Computed values

When Sn2S3Se in Imm2 is calculated with GLLB-SC (remark: doubtful), the hole effective mass mh* harmonically averaged over directions is 0.638 m₀.